Simulation summary

Compound	Symmetry	Case	Method	Remark	Result
non-crystalline In-Zn oxide of metal composition In:Zn = 2:1	-	hydroxyl's O at interstitial H (charge +1)	LAK with a full core hole on r2SCAN geometries	such values missed their lab check; a learned potential made the glass; some sites aren't minima in HSE06; some sites include a lasting rearrangement of the glass	1σ spread in the O K-edge centroid shift across 32 sites 0.22 eV; shift of the O K-edge absorption centroid relative to the same atom without the defect, mean over the 5 sites bonded to 2 In 1.03 eV; 10-site average of the K-edge NEXAFS centroid shift for O bonded to 2 In and 1 Zn, with respect to the same atom in the defect-free cell 1.10 eV; shift of the O K-edge absorption centroid relative to the same atom without the defect, mean over the 10 sites bonded to 3 In 0.99 eV; 3-site average of the K-edge NEXAFS centroid shift for O bonded to 1 In and 1 Zn, with respect to the same atom in the defect-free cell 1.25 eV; 4-site average of the K-edge NEXAFS centroid shift for O bonded to 1 In and 2 Zn, with respect to the same atom in the defect-free cell 0.86 eV
clean Ir(111)	-	reacted SiH2(NEt2)2 (split into C8H20N2Si (on Ir) and 2 × H (on Ir)), surface coverage 0.63 nm⁻²	r2SCAN on r2SCAN+rVV10 geometries	other products may be lower	work function with the adsorbate present 4.16 eV
N3Nb4	I4/mmm	Ca solute, chemical-potential range limited by precipitation of the pure elements or by vacancies forming spontaneously, without other compounds as competing phases	PBEsol on r2SCAN geometries	the same calculation in r2SCAN missed its lab check	Nb-rich equilibrium activation enthalpy of diffusion via V_Nb, with its most stable site as the zero of energy 5.61 eV; equilibrium E_a for Nb-vacancy-assisted diffusion from the ground-state site, N-rich 3.58 eV
bare RuO2(110)	-	ordered monolayer of the thiol C8H18S (R-SH → RS* + H*, R = octyl, H* on a surface anion)	BEEF-vdW on rev-vdW-DF2 geometries	this kind of calculation missed its lab check; r2SCAN+rVV10's magnetism here may be an artefact; at one density or more, a packing that reacted further is lower, so the layer may not last; at one density or more, without spin, though the layer may be magnetic	packing density with the lowest energy per molecule among 2.55, 3.4 and 5.1 2.55 molecules/nm²
crystalline SiGe (F-43m) containing 6.25 Mg_Si impurities per hundred Si sites (1.5×10²¹ cm⁻³)	-	ordered-alloy model without spin-orbit coupling, periodic arrangement of neutral dopant atoms, undoped bulk r2SCAN cell dimensions	TASK on r2SCAN geometries	the same calculation in HSE06 missed its lab check	optical m* (undoped host, RBA, same hole density p) 0.364 m₀; rigid-band unscreened plasma energy of the pristine host at equal hole density 3.33 eV
non-crystalline In-Zn oxide of metal composition In:Zn = 1:2	-	O atom (bonded to 2 In and 2 Zn; 2.59 Å from the defect) at interstitial H (charge -1; as H on metal; nearest metals Zn at 1.6 Å, In at 2.2 Å, Zn at 2.4 Å, Zn at 3.1 Å and In at 3.3 Å)	DFT (r2SCAN)	such values missed their lab check; a learned potential made the glass; usually not the lowest form at this charge	NQCC C_Q for ¹⁷O 3.40 MHz; asymmetry parameter of the nuclear quadrupole interaction 0.70
gaseous CH2ClBr	-	name: bromochloromethane	binary-encounter-Bethe (BEB) theory on G0W0 levels//ωB97X-D3(BJ)	not checked against measurements	E(σ_max) for electron-impact ionization 66 eV
intermediate of the gas-phase ligand exchange Co(EtCp)2 + AlH3 → CoH(EtCp) + AlH2(EtCp)	-	doublet, with both the old and the new bonds	ωB97M-V//ωB97X-D3(BJ)	not checked against measurements	relative enthalpy ΔH at 298 K (isolated reactants taken as zero) -60.3 kJ mol⁻¹
monoclinic HfO2	P2_1/c	N interstitial paired with a Ti-for-Hf substitution (N(i)–Ti(Hf)), total spin moment of 1 μB in the -2 charge state and 0 μB in the -3 charge state, with a metastable structure in the -2 charge state	DD-r2SCAN + one-dimensional multiphonon theory with HSE06 coupling	one charge is never the lowest (negative U); the same atoms are lower as another defect; the host also self-traps holes; from an extrapolated curve; other routes probably dominate; such values missed their lab check badly, and real capture can be far faster	direct multiphonon-emission cross section for valence-band hole capture at 300 K, q = -3 2.5e-18 cm²
Al4AsSb3	P-43m	Sn-for-Sb substitution (Sn(Sb)), alloy with an ordered atomic arrangement	r2SCAN+rVV10 with HSE06 band edges	a further charge may be stable; this method missed its lab check	highest stable charge q 0.00 e; minimum stable charge state -1 e
near-interface Ga dangling bond with three N back-bonds at SiO2 on both polar faces of GaN	-	0.7 Å into the GaN from interface 1, the Ga face, (0001), of GaN against SiO2, total charge +1, reaction: Ga-H + H on an anion → bare Ga + H2	DFT (r2SCAN)	one path at one site in one model; r2SCAN's zero-point terms may not suit the hybrids; not checked against measurements	transition-state energy relative to an isolated neutral dangling bond, gas-phase H2 and a hole at the valence-band maximum of GaN -2.37 eV
wurtzite AlN alloyed with Zn and Ge at 8.33% and 8.33% of the cation sites, respectively	-	σ = 0, Al40Zn4Ge4N48 SQS (one configuration), homogeneous P reversal, wurtzite → h-BN-like → inverted wurtzite	DFT-LDA	the same calculation in r2SCAN+rVV10 missed its lab check; real films switch at far lower fields	intrinsic coercive field from max. dE/dP along the path, forward switching 30.0 MV/cm; homogeneous-switching coercive field from the path's steepest slope, backward 30.5 MV/cm
ZrSiO4 glass	-	reaction Zr-O + NH3 → Zr-NH2 + H-O of one molecule with one Zr-O bond, for a single typical 2.19 Å bond, target Zr 7-fold coordinated by O, leaving O attached to 1 Si and 2 Zr at 102° and 105° to the bond	rev-vdW-DF2 on r2SCAN+rVV10 geometries	the same calculation in r2SCAN+rVV10 missed its lab check on reaction energies; a learned potential made the glass; other bonds change too; the search is unsure in glasses with a metal; includes a lasting rearrangement of the glass	ΔE_rxn (vs. free molecule + empty glass, negative = favourable) 0.62 eV
HfZrO4	P-1	Re on Zr's site, an ordered alloy	DFT (r2SCAN)	the spin is unsure	number of unpaired spins in charge state -3 0.0; number of unpaired spins in charge state -4 1; number of unpaired spins in charge state -5 0.0; Re local moment for q = +2 (PAW sphere) 0.82 μB; Re local moment for q = +1 (PAW sphere) 1.62 μB; Re local moment for q = 0 (PAW sphere) 2.50 μB
CH3CH2CH2CH on the mixed aluminum/ruthenium-terminated RuAl (110) surface	-	-	rev-vdW-DF2	some starts fell apart, so it may be short-lived	shortest adsorbate-to-substrate C–Ru bond distance 2.06 angstrom; shortest adsorbate-to-substrate C–Al bond distance 2.22 angstrom; shortest adsorbate-to-substrate H–Ru bond distance 1.83 angstrom; maximum C–C bond distance in the adsorbate 1.53 angstrom; d(C–H) in the adsorbate 1.22 angstrom
rocksalt NZr	-	Fe-for-Zr substitution (Fe(Zr))	RPBE	not checked against measurements	diagonal component of the isotropic elastic dipole tensor, P_11 = P_22 = P_33 (positive for lattice expansion) -4.5 eV
low quartz (O2Si)	-	Cu interstitial paired with a Ge-for-Si substitution (Cu(i)–Ge(Si)), charge 0, spin 1/2, about C1 symmetry, nucleus: Cu with 2 O at 1.93 to 1.98 Å and 1 Ge at 2.33 Å, part of the defect and with the most spin	DD-PBE0 on HSE06 geometries	this charge is never the stable one	Voronoi spin population of the atom 0.290 electrons
gaseous Mg(EtCp)2	-	name: bis(ethylcyclopentadienyl)magnesium	G0W0@ωB97X-D3(BJ)//ωB97X-D3(BJ)	-	ionisation energy of occupied level 1, counted from the highest, degenerate levels grouped 8.0 eV
hydroxylated α-Al2O3(0001), with 15.3 bridging OH per nm²	-	reaction O-WCl4* + H2O → O-WCl3(OH)* + HCl (co-reactant's ligand exchange; following O-H* + WCl5 → O-WCl4* + HCl; the grafted W is bonded to one O of the surface), 1.37 nm² cell	transition-state theory on rev-vdW-DF2//r2SCAN+rVV10	r2SCAN+rVV10 missed its lab check on barriers	log10 of the reaction rate per free site in s⁻¹ from the gas at 1 Torr and 100 °C -1.0; log10 of the reaction rate per free site in s⁻¹ from the gas at 1 Torr and 200 °C -0.4; log10 of the reaction rate per free site in s⁻¹ from the gas at 1 Torr and 300 °C 0.0; log10 of the reaction rate per free site in s⁻¹ from the gas at 1 Torr and 400 °C 0.3; log10(k/s⁻¹) from the adsorbed state at 100 °C 2.5; log10(k/s⁻¹) from the adsorbed state at 200 °C 4.5
MgO	-	vanadium-for-Mg substitution, total magnetic moment 1 μB for q = +2 and 2 μB for q = +1	hybrid DFT (HSE06)	-	(2+/1+) double donor level above the valence band 1.81 eV; (2+/1+) double donor level below the conduction band 4.73 eV
borophosphosilicate glass with three B and two P to 14 Si (modelled as Si28B6P4O75)	-	reaction Si-O + CH3OH → Si-OCH3 + H-O of one molecule with one Si-O bond, at one 1.64 Å bond picked for a low product, with the attacked Si bonded to 4 O, and the leaving O to 1 P and 1 Si at an angle of 137° to the bond	r2SCAN+rVV10	the glass is a bond-switching model	ZPE correction to the energy of the reactant complex (relative to the isolated molecule and pristine glass) 0.05 eV; zero-point energy (ZPE) contribution to the transition state energy, referenced to the isolated molecule and the empty glass 0.02 eV; ΔE_ZPE for the reaction (starting from the free gas and the empty glass) 0.06 eV
gaseous TeH(NMe2)	-	name: (dimethylamido)hydridotellurium	binary-encounter-Bethe (BEB) theory on G0W0 levels//ωB97X-D3(BJ)	not checked against measurements	electron-impact TICS at 10 eV 0.714 Å²; electron-impact TICS at 12 eV 1.73 Å²; electron-impact TICS at 15 eV 3.51 Å²; electron-impact TICS at 20 eV 6.77 Å²; electron-impact TICS at 30 eV 11.1 Å²; electron-impact TICS at 50 eV 14.1 Å²
amorphous Ga-Zn oxide (Ga:Zn = 2:1)	-	O atom (of a hydroxyl; neighbours Ga at 1.94 Å (which has 3 O), Zn at 2.10 Å (4 O), Zn at 2.12 Å (4 O); H at 0.971 Å; 0.97 Å from the defect) at interstitial H (charge -1; as a hydroxyl; nearest metals Ga at 2.4 Å, Zn at 2.5 Å, Ga at 2.7 Å, Zn at 2.8 Å and Ga at 2.9 Å)	r2SCAN ΔSCF	a learned potential made the glass; metals trap two of the electrons; includes a lasting rearrangement of the glass; without the cell's charged background, about 0.2 eV higher per unit of positive charge	O 1s XPS binding energy shift vs. the mean over O atoms in the defect-free film 1.27 eV
fluorinated monoclinic ZrO2(-111), with 18.0 F per nm²	-	etch step HBr(g) → Br (on 1 Zr) + H (on 1 O), with the surface's Zr-F and Zr-F formed, and O-Zr and Zr-F parted (HBr splitting its H-Br bond, starting over Zr and O), 1.33 nm² cell	HSE06-D3(BJ)//r2SCAN+rVV10	not checked against measurements; a higher saddle may lie on the way; a lower path may exist; the saddle covers only a later part of the step; the saddle covers only part of the step; the surface is metastable, as it has a lower form	reverse barrier 0.14 eV
amorphous In-Ga-Zn-O (In:Ga:Zn = 1:2:1)	-	Ga atom (neighbours O at 1.87, 1.88, 1.90 and 2.02 Å; nearest metal Zn at 2.83 Å; 1.85 Å from the defect) at an O vacancy with one H 3.7 Å away (charge 0; as H on metal; the missing O was bonded to 1 In and 2 Ga; the metals nearest to the vacant site are In at 1.7 Å, Ga at 1.8 Å, In at 2.7 Å, Ga at 2.8 Å and Ga at 3.2 Å)	LAK on r2SCAN geometries	not checked against measurements; a learned potential made the glass; it may ionize in a larger cell; the isotropic part lacks core polarization; this form is never the stable one in HSE06	A_iso(⁶⁹Ga) 893 MHz; ⁶⁹Ga principal hyperfine coupling (smallest in magnitude) 860 MHz; ⁶⁹Ga HFC tensor principal value of intermediate magnitude 862 MHz; ⁶⁹Ga hyperfine coupling A_zz (largest-magnitude principal value) 957 MHz
Mo3Si	Pm-3n	Cr3Si structure, under uniaxial tensile stress along [100]	DFT (r2SCAN)	past the first instability in r2SCAN	lowest phonon frequency at 20% tensile strain (small-supercell wavevectors, translational modes excluded, negative if imaginary) -1.85 THz; lowest phonon frequency at 22.5% tensile strain (small-supercell wavevectors, translational modes excluded, negative if imaginary) -3.18 THz
a 6-layer stack of WS2 in AbA BcB CaC BcB CaC AbA stacking	-	sites lettered from the bottom, anions in capitals	optB86b-vdW	not checked against measurements	V_2 − V_1 (mean electrostatic potential at each layer's atoms, layers numbered from the bottom) -49.6 mV; V_3 − V_2 (mean electrostatic potential at each layer's atoms, layers numbered from the bottom) -56.7 mV; V_4 − V_3 (mean electrostatic potential at each layer's atoms, layers numbered from the bottom) 56.5 mV; V_5 − V_4 (mean electrostatic potential at each layer's atoms, layers numbered from the bottom) -57.4 mV; V_6 − V_5 (mean electrostatic potential at each layer's atoms, layers numbered from the bottom) -64.3 mV
protonolysis reaction MoO2F2(g) + H2O2(g) → MoO2(OOH)F(g) + HF(g)	-	-	PBE0-D3(BJ)//ωB97X-D3(BJ)	the same calculation in ωB97M-V missed its lab check on activation energies	enthalpy of activation at 298 K (singlet pathway, from separated reactants) 24.3 kJ mol⁻¹
amorphous In-Ga-Zn-O (In:Ga:Zn = 1:3:2)	-	Ga atom (bonded to 5 O; 2.79 Å from the defect) at interstitial H (charge -1; as a hydroxyl; nearest metals Ga at 2.4 Å, Ga at 2.7 Å, Ga at 2.7 Å, In at 2.7 Å and In at 2.8 Å)	LAK on r2SCAN geometries	such values missed their lab check; a learned potential made the glass; metals trap two of the electrons, and in HSE06 such forms are almost never as stable as charge +1	⁷¹Ga quadrupole coupling C_Q (eQV_zz/h) 15.5 MHz
additional W atom in porous low-k organosilicate (SiCOH) containing two CH3 groups for every three Si	-	charge q = 0, average of all cells	DD-PBE0 on r2SCAN geometries	not checked against measurements; the glass is a bond-switching model; a saddle is unconfirmed; a lower path may be missing; charge or spin leaves the guest in some cells; an electronic state is unsure	effective migration barrier over 10 Å, measured from the lowest site 5.03 eV
hydroxylated wurtzite ZnO(0001), with 5.6 bridging OH per nm²	-	O atom (in HOZn; bonded to H and Zn, and to Zn of the surface) of the adsorbed product of the step O-ZnEt* + OH → O-Zn(OH)* + Et (earlier: ZnEt2 binds at O-H and loses Et as C2H6), coverage 0.92 per nm²	r2SCAN+rVV10	the slab has an unscreened polarization field; the product may have lower forms	O-H bond distance 0.96 angstrom; O-Zn bond distance 1.94 angstrom; d(O–Zn_surf) 2.02 angstrom; z coordinate relative to the highest non-hydrogen atom of the slab without adsorbate 0.7 angstrom
amorphous In-Ga-Zn-O (In:Ga:Zn = 1:1:2)	-	O atom (bonded to 2 Ga and 1 Zn; 2.85 Å from the defect) at interstitial H (charge +1; as a hydroxyl; nearest metals Ga at 2.5 Å, In at 2.6 Å, In at 2.7 Å, Ga at 2.9 Å and Zn at 3.0 Å)	HSE06 on r2SCAN geometries	such values missed their lab check; a learned potential made the glass	NQCC C_Q for ¹⁷O 4.18 MHz